DFT results

formula & space group & functional & DOS near E$_F$ (about ±0.4 eV) [states/eV per atom] \\
\hline
trigonal TiPtSe$_3$Te & P3m1, #156 & r2SCAN-L & 0.454 \\